Formula & Symmetry & System & Theory & Mean lattice thermal conductivity in grains of 50 nm at 300 K by the Boltzmann equation in HSE06, with one element's mass changed [W/(m K)] \\
\hline
AgGaSi2AsP3 & P1 & temperature: 300, grain: 50, mass of: As, mass: 31.0 & Boltzmann equation in the hybrid HSE06, with As's mass set to 31 & 3.73 \\
HgAl2SnP4 & I-4 & temperature: 300, grain: 50, mass of: Al, mass: 69.7 & Boltzmann equation in the hybrid HSE06, with Al's mass set to 69.7 & 3.72 \\
Cu2CeSrO4 & C2/m & temperature: 300, grain: 50, mass of: Sr, mass: 140.0 & Boltzmann equation in the hybrid HSE06, with Sr's mass set to 140 & 3.96 \\